DFT results

AgBi2F8 in C2/m was studied in DFT (PBEsol), where its volume per atom equals 13.6 A^3/atom.

Al2In3Ti3 in P-62m was studied in DFT (PBEsol), where its volume per atom equals 18.1 A^3/atom.

MgIr2In in Fm-3m was studied in DFT (PBEsol), where its volume per atom equals 15.6 A^3/atom.

Ca2Ni2Ga3 in C2/m was studied in DFT (r2SCAN), where its volume per atom equals 18.2 A^3/atom.

In3Ga3AsP5 in Pm was studied in MACE-MPA-0 (machine-learned potential), where its volume per atom equals 25.4 A^3/atom.

ScSe2Y in Cm was studied in AM05, where its volume per atom equals 21.5 A^3/atom.

AlB4N4P in Cm was studied in PET-OMat-S (machine-learned potential), where its volume per atom equals 7.9 A^3/atom.

Within DFT (PBEsol), Al3Ca3Ge2Zn in P-62m is found to have a volume per atom of 20.3 A^3/atom.

MgSn4Te5 in R-3m was studied in PET-MAD-S 1.6 (machine-learned potential), where its volume per atom equals 31.3 A^3/atom.

ordered In0.2Al0.8P0.8Sb0.2 in Imm2 was studied in DFT (r2SCAN), where its volume per atom equals 23.0 A^3/atom.

Pb3Sn2SSe4 in I4/mmm was studied in DFT (PBEsol), where its volume per atom equals 27.0 A^3/atom.

Within MACE-MPA-0 (machine-learned potential), AsNa2O10PTe2 in P1 is found to have a volume per atom of 14.8 A^3/atom.